Simulation summary

Calculations on one Hf atom filling a single Al vacancy in the top atomic layer of the Al-terminated (100) facet of NiAl with BEEF-vdW on rescaled rev-vdW-DF2 geometries (remark: the same calculation in rev-vdW-DF2 missed its lab check on pure metals) yield a segregation energy ΔE_seg referenced to a like site 5.7 Å beneath the surface (negative values favour this site) of -0.70 eV. Calculations on interstitial C at the coherent twin boundary on (111) in Au (Fm-3m) with RPBE on rescaled r²SCAN geometries (VASP) (remark: not checked against measurements) yield an E_seg at the most favorable fault site, negative for attraction to the fault of -0.069 eV. With r2SCAN, we obtain for V substituting for Pt at the (111) coherent twin boundary in cubic platinum (Fm3̄m, No. 225) (remark: not checked against measurements; the reference site may not be converged) a segregation energy at the site closest to the fault plane (negative = bound) of -0.015 eV and a segregation energy at the lowest-energy site near the fault (negative = bound) of -0.030 eV. Calculations on Mg_Ti at the unstable stacking fault along the 1/3[1̄21̄0] slip path on (101̄0) in hexagonal titanium (P6₃/mmc, No. 194) with RPBE on r²SCAN geometries (remark: not checked against measurements) yield a segregation energy at the site closest to the fault plane (negative = bound) of -0.093 eV and a segregation energy at the lowest-energy site near the fault (negative = bound) of -0.084 eV. Calculations on Cr on Ru's site at the intrinsic stacking fault on (111) in Ru (Fm-3m) with RPBE on r²SCAN geometries (remark: not checked against measurements; this method finds another magnetic state) yield a segregation energy at the site closest to the fault plane (negative = bound) of -0.127 eV and an E_seg at the near-fault site favoured by r2SCAN but not by this method, negative for binding of -0.014 eV.